DFT (r2SCAN) run on Ti2La3N6 (I4/mmm) finished: average volume per atom = 14.6 Å³/atom
DFT (r2SCAN) run on Cr2Ra3S6 (R-3c) finished: bulk modulus = 56 GPa